Formula  Space group  Case  Functional  D(E) averaged from about 0.2 eV below to about 0.2 eV above E<sub>F</sub> [states/eV per atom]
VZr<sub>2</sub>C<sub>3</sub>  #164  constrained to the Ta<sub>2</sub>VC<sub>3</sub> lattice  revTPSS  0.370